At the r²SCAN+rVV10 level, the band of the C-C stretch of CH3 bonded to C (mixed with the symmetric N-C stretch of CH2 bonded to C and N; rock of CH3 bonded to C; the higher in wavenumber of 2 such; 5 modes per cell) at the reacting site after the step O-H* + Hf(NEt2)4 → O-Hf(NEt2)3* + HNEt2 on alpha-cristobalite SiO₂ (101) surface carrying 4.9 × 10¹⁴ single silanols/cm² (1.6 nm² supercell) (remark: such values missed their lab check in r2SCAN+rVV10; the product may have lower forms) shows a harmonic wavenumber of the band's lowest mode of 1021 cm-1, a harmonic wavenumber of the band's highest mode of 1069 cm-1, a harmonic wavenumber (as seen by a field normal to the surface) of 1051 cm-1 and a harmonic wavenumber (as seen by a field parallel to the surface) of 1033 cm-1. According to ωB97M-V//ωB97X-D3(BJ), the gas-phase oxidative addition PtCl2(CO) + PH3 → PtH(PH2)Cl2(CO) (remark: this method missed its lab check on transition metals' reaction enthalpies; a species has a lower, rearranged form; the bond is only partly broken in the product) has a reaction enthalpy at 298 K of -83.3 kJ/mol, a Gibbs energy of reaction at 100 °C and 1 bar of -27.4 kJ/mol, a Gibbs energy of reaction at 200 °C and 1 bar of -12.4 kJ/mol, a Gibbs energy of reaction at 300 °C and 1 bar of 2.3 kJ/mol and a Gibbs energy of reaction at 400 °C and 1 bar of 16.9 kJ/mol. At the DFT (PBEsol) level, Ta randomly substituted for Al in Al (aluminum) in Fm3̄m (12.0 defects per 100 lattice sites) shows a shortest distance from Ta to the nearest Ta of 2.75 Å, a shortest distance from Ta to the nearest Al of 2.72 Å and a shortest distance from Al to the nearest Al of 2.69 Å. According to HSE06 on r²SCAN geometries, the P vacancy at the P-core 90° Shockley partial in InP (indium phosphide) in F4̄3m (Burgers vector 1/6⟨112⟩, line along ⟨110⟩, glide plane (111), core structure: glide set, with the double-period reconstruction, one defect per 16.7 Å of line) (remark: the same calculation in r2SCAN missed its lab check in Si; includes the potential of a charged line, which depends on the cell; a neighbour fills the vacancy at the core or in the bulk) has a binding energy to the dislocation (positive if they attract, Fermi level at mid-gap, charge -1 at the core and +1 in the bulk) of 1.43 eV and a binding energy to the dislocation (positive if they attract, charge -1) of 2.20 eV.